DFT results

Si• dangling bond, back-bonded to C, C and O, near the SiO2/3C-SiC(001) interface, 0.8 Å into the 3C-SiC from interface 2 by hybrid DFT (HSE06) (remark: one site in one model; one charge is only metastable; this method failed its lab check) → vertical level above valence band of 3C-SiC (charge -1 to 0) 1.72 eV, Franck-Condon relaxation energy in charge state 0 after the vertical transition from -1 1.22 eV, mass-weighted structural difference between the equilibrium geometries in charge states 0 and -1 4.1 amu^½ Å